DFT results

SrCu₂ThS₄(111) surface (P2/m) | DFT (r2SCAN) | surface energy γ: 0.43 J m-2
BiScTiO₆ (I4) | DFT (r2SCAN) | magnetic moment per atom: 0.00 Bohr magnetons per atom
Sr₃MgCdAs₂Se₂ (P6₃mc) | DD-RSH-CAM with spin-orbit coupling | calculated E_g^dir − E_g (DD-RSH-CAM): 0.04 eV
FeAl₇(BAs₄O₁₆)(AsO₄)₅ (C2) | r2SCAN+U | bulk modulus B: 38 GPa